Computed values

| formula | symmetry | case | functional | result |
|---|---|---|---|---|
| HfVBr6 | P-31m, #162 | neutral lithium in an interstitial position (Li_i), supercell of 24 atoms | r2SCAN+D3(BJ) | M_tot per cell 8 μ_B; largest local magnetic moment (spin contribution) 2.477 μ_B |
| Cu6BiAsTe8 | Amm2, #38 | - | r²SCAN | ΔE_f -0.08 eV/atom |